Calculations on a (001)-oriented alpha-As2BaZn2 surface with r2SCAN yield an E_surf of 0.65 J m⁻².

Calculations on InO6Y3 (R-3, rhombohedral) with r2SCAN yield a crystallographic density Dx of 5.48 g/cm^3, an energy relative to competing phases of 9 meV per atom and a crystal binding energy relative to isolated atoms of 6.54 eV/atom.